Calculated properties

The reaction SnH3* + H* → SnH2* + H2(g) (elimination from an adsorbed fragment; the group's H leaves with the other site's H) at the two atoms of one dimer (Ge-SnH3 and Ge-H) on hydrogen-passivated (2×1) reconstruction of the germanium (001) surface, outside the reaction site (2.56 nm² cell) was studied in RPBE//r2SCAN+rVV10 (remark: not checked against measurements; the path's product lies well above the lowest), where its reaction energy (to the separated products) equals 1.31 eV, its reaction energy (to the adsorbed products, before desorption) equals 1.25 eV and its desorption energy of the gaseous product equals 0.06 eV.

A Hf atom (bonded to 4 O, and to Mo of the surface) of intact adsorbed Hf(OEt)4 on clean Mo(110) surface (coverage 0.65 per nm²) was studied in RPBE ΔSCF on r2SCAN+rVV10 geometries (remark: its lab check passed, but had no case like this; its calibration, in a metal, may not carry over; less sure for a transition metal in a compound), where its core-level Hf 4f7/2 binding energy (from the Fermi level, calibrated to one measured line) equals 15.10 eV.